DFT results

| crystal | space group | case | experiment | theory | result |
|---|---|---|---|---|---|
| La5O13Si3 | P6_3/m | - | - | r2SCAN with the gap of HSE06, with independent particles | film extinction coefficient at 248 nm 0.01; optical constant n of the film at a wavelength of 248 nm 2.02 |
| Be4O7SrZr(11-21) surface | P6_3mc | - | - | DFT (r2SCAN) | γ_surf 1.72 J m-2 |
| OSc3Zn | Pm-3m | - | - | r2SCAN, harmonic | lowest optical phonon frequency ω_opt(Γ) in r2SCAN (< 0 if imaginary) 144 cm^-1; largest vibrational wavenumber at the Brillouin-zone centre (r2SCAN, LO shift omitted) 506 cm^-1; lowest r2SCAN phonon frequency at zone-boundary points q = G/2 (negative if imaginary) 32 cm^-1; r²SCAN minimum phonon frequency (negative if imaginary, otherwise set to 0) 0 cm^-1; maximum phonon frequency (r2SCAN) 506 cm^-1; first moment of the normalized r2SCAN phonon density of states 242 cm^-1 |
| Al7Ga3Se15 | Cc | - | - | DFT (r2SCAN) | density 4.15 g cm⁻³; E_hull (compound itself excluded from the hull) 3 meV per atom; cohesive energy 3.78 eV/atom |
| MgRhIn2 | Fm-3m | - | - | DFT (r2SCAN) | second-highest principal plasma energy divided by the highest 1; integrated solar absorptance A_sol of an optically flat surface 43 %; daylight transmittance at a film thickness of 10 nm 31 %; quasi-static Q_LSPR (−ε1/ε2) at 633 nm 0.01; reflectance at 633 nm 48 %; absolute reflectance anisotropy between polarizations at 633 nm 0 points |
| Cd3MgP8Si4 | Cc | gap: HSE06, wavelength: 589, thickness: 500 | - | DFT (r2SCAN) | calculated Kane energy at the minimum direct band gap 0.04 eV |
| CoGe4Li3Mn4Ni4 | P-43m | - | - | phonons alone in PBEsol, with the spins held in order, at 300 K | resistivity due to electron-phonon scattering at 300 K 22.07 μΩ cm; electronic mean free path ℓ (300 K, phonon scattering only) 9.9 nm |
| Al11BGe4Mg4N20 | P1 | - | - | DFT (r2SCAN) | shear modulus μ 116 GPa; tensile modulus 290 GPa |
| CaCrFKO4 | P2_1/c | - | - | DFT (r2SCAN) | density 2.79 g cm⁻³; E_hull (compound itself excluded from the hull) 31 meV per atom; cohesive energy 4.99 eV/atom |
| scheelite-type lead tungsten oxide | - | - | density = 8.28 g/cm³ (tetragonal) | r2SCAN+U | density 8.36 g cm⁻³; E_hull (compound itself excluded from the hull) -62 meV per atom |
| Sc3TaTi | Pnma | start: r²SCAN | - | G₀W₀@r2SCAN | excited-electron lifetime at 2 eV from one-shot GW 3.3 fs; G0W0 electron inelastic scattering length at 2 eV 0.4 nm; inelastic lifetime τ of 2 eV holes in the G0W0 approximation 2.5 fs; inelastic scattering length of holes at 2 eV in the G0W0 approximation 0.5 nm; G0W0 electron inelastic scattering length at 5 eV 0.2 nm |
| ruthenium monosilicide | F-43m | - | - | HSEsol | static dielectric constant κ 48.0 |
| BeMg3Se4 | I-42m | - | - | r2SCAN+rVV10 | density 3.51 g cm⁻³; E_hull (compound itself excluded from the hull) 51 meV per atom; cohesive energy 3.81 eV/atom |
| C2MoNTi2 | P-3m1 | - | - | DFT (r2SCAN) | average volume per atom 10.0 Å³ per atom |
| AsEr3SSe | Imm2 | - | - | r2SCAN+rVV10 | width of the transparency window above the lowest plasmon 0.03 eV; hyperbolic bandwidth 0.00 eV; C* 42; lightness in CIE L*a*b* colour space 47; a* value 42; CIE b* -2 |
| lithium tellurate | P4_122 | - | - | DFT (r2SCAN) | bulk modulus B 75 GPa |
| Ba5Nb2O9 | I4/mmm | spin-orbit: if heavy | - | phonons alone in r2SCAN, at 300 K | resistivity due to phonon scattering at 300 K, calculated with the r2SCAN functional and any correction for spin-orbit interaction 28.67 μΩ cm; electronic mean free path ℓ at T = 300 K from r²SCAN, with any spin–orbit coupling correction included 12.2 nm |
| Bi4S3Se3 | Pmc2_1 | - | - | r2SCAN+rVV10 | magnetization M 0.00 Bohr magnetons per atom |
| Ca3Te4Y | P4/mmm | - | - | DFT (r2SCAN) | Allen-Dynes logarithmic average frequency ωln calculated with the r2SCAN functional 10.5 meV; twice the first moment of the Eliashberg function α²F(ω) in r2SCAN 47 meV² |
| Ga19P4Sb15 | R3 | - | - | DFT (r2SCAN) | formation energy -0.26 eV/atom |
| GeSbSe | Pnna | temperature: 600, bands: hse06, carriers: electrons, doping: 19 | - | strained cells' levels (r2SCAN, without spin-orbit coupling) | conduction-band deformation potential 1.4 eV |
| indium sesquiselenide | C2 | - | In2Se3 (phase not stated): smallest direct gap = 1.42 eV (direct) | hybrid DFT (HSE06) | calculated smallest direct band-gap energy Eg,dir 1.66 eV |
| AgCu3O2 | R-3m | temperature: 300 | - | Boltzmann equation in PET-MAD, on a structure that the potential relaxed and DFT didn't | direction-averaged lattice thermal conductivity at 300 K from the phonon BTE with a machine-learning interatomic potential 2.83 W/m-K; maximum directional lattice thermal conductivity κ_lat at T = 300 K (BTE with MLIP force constants) 3.38 W/m-K; Boltzmann-transport lattice thermal conductivity κl along the poorest-conducting direction at 300 K from a machine-learned force field 2.55 W/m-K; ratio of maximum to minimum directional lattice thermal conductivity at 300 K from the Boltzmann transport equation with a machine learning interatomic potential 1.32; orientation-averaged phonon thermal conductivity at 300 K excluding phonon-isotope scattering (BTE with MLIP force constants) 2.84 W/m-K; MLIP-BTE average phonon linewidth normalized by frequency at 300 K 3.13 % |
| Co2Ni13 | P-1 | - | - | DFT (r2SCAN) | formation energy 0.00 eV/atom |
| CrGaV2 | F-43m | - | - | DFT (r2SCAN) | magnetization M 0.25 Bohr magnetons per atom |
| Ba3Hg5 | P6_3/mcm | - | - | DFT (r2SCAN) | magnetization M 0.00 Bohr magnetons per atom |
| AsCd2I3Zn | Pm | - | - | r2SCAN's bands fitted to HSE06's (with spin-orbit coupling) | HSE06+SOC band gap of the bands used 1.82 eV |
| MgSi2B2 | P-3m1 | - | - | DFT (LDA) | magnetization M 0.00 Bohr magnetons per atom |
| CsGa2NaSb8 | Pmn2_1 | - | - | r2SCAN+rVV10 | formation energy -0.26 eV/atom |
| Ca2N6Sn3Sr | P-3m1 | - | - | r2SCAN+rVV10 | calculated band gap 1.96 eV |
| As2FeMn5Se2 | P4mm | - | - | DFT (r2SCAN) | bulk modulus B 27 GPa |
| Bi5CsHf3 | P6/mmm | - | - | DFT (r2SCAN) | density 9.25 g cm⁻³; E_hull (compound itself excluded from the hull) -35 meV per atom; cohesive energy 3.79 eV/atom; DOS at EF 0.47 per eV per atom |